GGA-PBEsol predicts that the band of the symmetric N-H stretch of NH2 bonded to two Hf (4 modes per cell) on aminated monoclinic HfO2(001), with 3.8 bridging NH2 and 3.8 bridging OH per nm² (1.1 nm² cell) (remark: not checked against measurements; rough, from few k-points) has an IR intensity per cell summed over both in-plane directions of 1.0 km/mol.
BEEF-vdW on rev-vdW-DF2 geometries gives an ordered monolayer of the sulfonic acid C4H10O3S (R-SO3H → RSO3* + H*, R = butyl, H* on a surface anion) on pristine (111) face of Cu2O (remark: not checked against measurements; a non-stoichiometric surface may be more stable; a small difference, which magnifies errors; at one density or more, not every molecule is bonded to the surface; at one density or more, protons moved, so the layer isn't quite the equation's product; at one density or more, includes a rearrangement of the surface) a differential reaction energy per molecule from 3.23 to 4.84 molecules/nm² (negative = favorable) of -0.3 eV.
r²SCAN gives an isolated 1.14 nm thick (112) slab of Al3Ti (titanium trialuminide) in I4/mmm (D022 structure, 5 atomic layers, 300 K, current along [11-1], by projection on atomic spheres) (remark: magnetic here, unlike the bulk, perhaps spuriously; functionals differ widely on its moments) a relative contribution of atomic layer 1 from the top (aluminum and titanium) to the ballistic conductance of 25.5 %, a relative contribution of atomic layer 2 from the top (aluminum and titanium) to the ballistic conductance of 17.0 % and a relative contribution of atomic layer 3 from the top (aluminum and titanium) to the ballistic conductance of 15.0 %.
rev-vdW-DF2 predicts that the elementary step CH3CH2C* → CH3CHC* + H* over the silicon-terminated (021) facet of C49-phase TiSi2 (axis convention a < c < b) (remark: this method missed its lab check) has a barrier height from the adsorbed reactant to the transition state of 1.03 eV.
rev-vdW-DF2//r2SCAN+rVV10 gives the reaction [C6H6N]* + Mo(C6H6)2 → [C6H6N]Mo(C6H6)* + C6H6 at a full inhibitor layer of aniline (bound by aniline → C6H6N* + ½ H2; 4.5 per nm²), less one molecule per cell, on pristine (100) surface of TiN (1.78 nm² periodic slab model) (remark: not checked against measurements; an unconfirmed saddle; other bonds change too) an activation energy Ea referenced to the adsorbed state of 1.96 eV.
rev-vdW-DF2 with HSE06 band edges predicts that lead on the indium site in InAs (indium(III) arsenide) (atoms exchanged with reservoirs of the pure elements) (remark: not checked against measurements) has a formation energy for EF in the middle of the band gap of 0.72 eV and an equilibrium charge state for a mid-gap Fermi level of 1 e.
rev-vdW-DF2//r2SCAN+rVV10 predicts that the reaction HfCp(NMe2)3 → C11H22HfN3* + H* (by C-H scission; HfCp(NMe2)3 = (cyclopentadienyl)tris(dimethylamido)hafnium) at a full inhibitor layer of ethanol (bound by EtOH → C2H5O* + ½ H2; 5.7 per nm²), less one molecule per cell, on bare Ru(0001) slab (1.57 nm² periodic slab model) (remark: not checked against measurements; the inhibitors move aside, over an unknown barrier) has a reaction energy with the products still adsorbed, referenced to the separated reactants of 0.35 eV.
HSE06 gives O_i defect in amorphous In-Ga oxide, cation ratio In:Ga = 1:5 (at a site where it rests at charge 0 as a peroxide ion, with O bonded to Ga at 1.88 Å, In at 2.13 Å, and O bonded to Ga at 1.96 Å, Ga at 1.98 Å, Fermi level at the conduction band minimum, against ½O2) (remark: a learned potential made the glass; not checked against measurements, and a related check on crystals missed; one site in one model) a formation energy at charge 0 of 0.97 eV and a formation energy at charge -2 of -1.61 eV.
B3LYP-D4/C-PCM predicts that TS2 for Ge–Si cleavage in GeH2(SiH3)-SiH3 (SiGe cluster model) by HF + H3O⁺ in water (3 further explicit waters, etchant at 1 mol/L, its parts already together, direct path with no adduct; at this point: H transfer) has a Ge–Si_LG distance (LG: leaving group) of 3.981 angstrom and a magnitude of the unstable-mode frequency of 202 cm⁻¹.
harmonic transition-state theory on r2SCAN+rVV10//rev-vdW-DF2 gives the elementary step CH2CHCH2* + O* → CH2CHCH* + OH* on Ir(211) (remark: the same calculation in rev-vdW-DF2 missed its lab check on barriers) a 200 °C forward rate constant per site at unit coverages, log10(k/s⁻¹) of -5.7, a 300 °C forward rate constant per site at unit coverages, log10(k/s⁻¹) of -2.4, a 400 °C forward rate constant per site at unit coverages, log10(k/s⁻¹) of -0.1 and a log10 of the backward rate constant in site⁻¹ s⁻¹ at 300 °C and unit coverages of -0.5.
B2GP-PLYP-D3(BJ)//ωB97X-D3(BJ) gives gaseous Mo(CO)5(PMe3) (name: pentacarbonyl(trimethylphosphine)molybdenum) (remark: not checked against measurements; an electronic state is unsure; more diffuse functions might bind the anion more; the ion is at best metastable) an anion VDE of -0.08 eV.
rev-vdW-DF2//r2SCAN+rVV10 predicts that the reaction Al(C2H5)* + 2 F* → Al vacancy + AlF2(C2H5)(g) at a top Al atom (originally bonded to 5 F) on amorphous AlF3 (1.39 nm² cell) (remark: not checked against measurements; one site of one small amorphous model) has a desorption energy of the etching product of 3.58 eV.
ωB97X-D3(BJ) predicts that gaseous TaMe (name: methyltantalum) has a zero-point energy of 0.897 eV, a harmonic frequency of the softest vibrational mode of 387 cm⁻¹ and a max. harmonic vib. freq. of 3084 cm⁻¹.
r²SCAN gives polar orthorhombic (Pca21) ZrO2 with Fe on 12.5% of the cation sites and compensating vacancies on 3.12% of the O sites (stress-free, one quasi-random Zr28Fe4O62 cell, single domain, axis 1 the long one and 3 along the polarization as counted from fluorite) (remark: not checked against measurements; the polar phase is strongly distorted) a piezoelectric tensor component e33 of -1.37 C/m², a piezoelectric tensor component e31 of -1.54 C/m², a piezoelectric tensor component e32 of -1.87 C/m², a piezoelectric tensor component e15 of -0.15 C/m² and a piezoelectric tensor component e24 of 0.68 C/m².
r2SCAN on HSE06 geometries predicts that a nitrogen-on-oxygen antisite defect in Si2N2O (disilicon dinitride oxide) in Cmc2_1 (charge 0, spin 1/2, about Cs symmetry, nucleus: Si with 1 O at 1.62 Å and 3 N at 1.72 to 1.73 Å, 3.87 Å from the atom with the most spin, mean of 2 alike) (remark: the isotropic part lacks core polarization) has a ²⁹Si isotropic hyperfine coupling constant of 1.72 MHz and a ²⁹Si anisotropic hyperfine parameter b (with A∥ = a + 2b) of -0.31 MHz.
r2SCAN on rescaled PBEsol geometries predicts that an isolated 4.07 nm thick (111) slab of Pt (platinum) in Fm-3m (18-layer slab at 300 K, current in the [10-1] direction) (remark: not checked against measurements) has a ballistic-limit G/W of 94.1 G₀/nm, a ballistic Landauer conductance per cross-sectional area G/A of 1.78 ×10¹⁵ S/m², a ratio of ballistic conductance per cross-sectional area to that of the bulk of 0.875 and a relative conductivity σ/σ_bulk (constant-τ approximation, same τ for both) of 0.732.
r2SCAN-D4//PBE0-D3(BJ) predicts that the gas-phase reaction AlF(OH)2 → AlF(OH) + OH (remark: not checked against measurements) has a BDE_298 of 514.3 kJ/mol.
RPBE on r2SCAN geometries predicts that slip by 1/2[1-11] on (110) in NiAl in Pm-3m (under 3% compressive strain along the plane's normal, counting the work against that constant stress) (remark: not checked against measurements) has an unstable stacking fault energy γ_usf with relaxation only normal to the slip plane of 955 mJ/m² and a γ-surface energy at the full slip vector, atoms relaxed only perpendicular to the slip plane of 830 mJ/m².
optB88-vdW//r2SCAN+rVV10 predicts that acetic acid adsorbed on a-WO3 with 4.1 OH/nm² (W native oxide model) (1.46 nm² periodic slab model) (remark: not checked against measurements; one patch of a glass that a learned potential made) has a molecular ΔE_ads (negative for binding) of -1.19 eV.
DD-r2SCAN gives a silicon monovacancy paired with fluorine on the carbon site in 4H-carborundum in P6_3mc (minimum-energy configuration at every charge state) (remark: not checked against measurements) an acceptor ionization energy (0/-) of 2.26 eV, a pressure coefficient of the (0/-1) charge transition level with respect to the valence band edge of 5 meV/GPa and a pressure coefficient of the energy separation from the (0/-1) level up to the CBM of -2 meV/GPa.
HSE06 gives interstitial Cl in C in Fd-3m (remark: a lower state may be missing; this method missed its lab check on levels) a zero-phonon line (ZPL) for hole capture at q = -1 of 3.03 eV, a relaxation energy for hole capture in charge state -1 of 0.18 eV, a mean energy of the phonons coupled to hole capture by a centre of charge -1 of 117 meV, a lower limit on the Huang–Rhys factor for hole capture by a center of charge -1 of 1.6, a classical nonradiative hole-trapping barrier (defect charge -1 before capture) of 11.13 eV and an emission peak energy for radiative hole capture in charge state -1 of 2.85 eV.
rev-vdW-DF2//r2SCAN+rVV10 predicts that the reaction Zn* + 2 F* + 2 H(Me2amd)(g) → Zn vacancy + Zn(Me2amd)2(g) + 2 HF(g) (Me2amd = N,N'-dimethylacetamidinate) at a top Zn atom (originally bonded to 4 F and 1 O) on fluorine-passivated wurtzite ZnO(10-10) with 11.9 fluorine atoms per nm² (in-plane supercell area: 1.34 nm2) (remark: r2SCAN+rVV10 missed its lab check on which materials etch; the surface is metastable, as it has a lower form) has an overall reaction energy per atom removed of 2.27 eV.
scalar-relativistic MP2 predicts that a single gas-phase pair of neutral Mg and Cr atoms (head-on impact, CM-frame energies, lowest electronic state obtained) (remark: not checked against measurements) has a r_min(E = 1000 eV) of 0.4222 angstrom and a r_min(E = 3000 eV) of 0.2726 angstrom.
rev-vdW-DF2 with HSE06 band edges gives interstitial Ta in rhombohedral Sb2Te3 in R-3m (with the pure elements as reservoirs) (remark: an unsure finite-size correction; a lower state may be missing; not checked against measurements) a formation energy for EF in the middle of the band gap of 1.95 eV and an equilibrium charge state for a mid-gap Fermi level of 1 e.